Within DFT (r2SCAN), hP12-WB₂ is found to have a density of states within about 0.4 eV of the Fermi energy of 0.258 states/eV per atom.
rock-salt ScSe [Fm-3m, #225] was studied in rSCAN, where its density of states within about 0.2 eV of the Fermi energy equals 0.568 states/eV per atom and its ⟨vF⟩ equals 6.955 10⁵ m/s.
rhombohedral Hf₂BiLiO₆ [R3, #146] was studied in SevenNet-l3i5 (machine-learned potential), where its bulk modulus B0 equals 103 GPa.
orthorhombic MoCoSi₄ [Cmmm, #65] was studied in DFT (r2SCAN) (remark: doubtful), where its mean atomic volume equals 12.8 Å3/atom.
Within DFT (PBEsol), the (100) monoclinic AlNb₂N₃ surface [C2/m, #12] (film thickness 9.3 Å) is found to have a surface energy per unit area of 2.88 J m-2.
monoclinic ordered Nb₀.₂₅Ta₀.₇₅O₂ [C2/m, #12] was studied in MACE-MPA-0 (machine-learned potential), where its formation energy from the elements equals -2.72 eV atom⁻¹.
Within hybrid DFT (HSE06), the (110) β-SiC surface (hydrogen-terminated film, 9.3 Å thick) is found to have an EA of 2.74 eV.
The (110) surface of tetragonal SiS2 [I-42d] (14.0 Å film) was studied in DFT (PBE), where its EA equals 4.30 eV.
A neutral Sn antisite on the Co site in quaternary Heusler SnNiCoMn (supercell of 32 atoms) was studied in DFT (PBE), where its density of states within about 0.4 eV of the Fermi energy equals 0.693 states/eV per atom, its spin polarization P close to the Fermi level equals -34.82 %, its total magnetization of the cell equals 38.7 Bohr magnetons and its largest atomic spin magnetic moment equals 3.386 Bohr magnetons.
Within DFT (PBE), the (11-20) trigonal Al₂NP surface [P3m1, #156] (film thickness 5.2 Å) is found to have a computed band gap of 1.42 eV.
Within DFT (r2SCAN), hexagonal Ru₃Mo [P6₃/mmc, #194] is found to have a density of states within about 0.2 eV of the Fermi energy of 0.941 states/eV per atom.
Within DFT (PBEsol), the (111) bcc Mo surface (film thickness 6.3 Å) is found to have a WF of 4.00 eV. Experiment gives it a work function of 4.36 eV (bcc, single crystal, (111) face).